First-principles data

PBEsol on HSE06 geometries gives Ca on Al's site next to F on O's site in alpha-Al2O3 (space group R-3c) (charge +1, spin 1/2, about C1 symmetry, nucleus: F with 2 Al at 1.83 to 1.99 Å and 1 Ca at 2.10 Å, part of the defect, 5.73 Å from the atom with the most spin) a N↑ − N↓ in the atom's Voronoi cell of 0.000 electrons.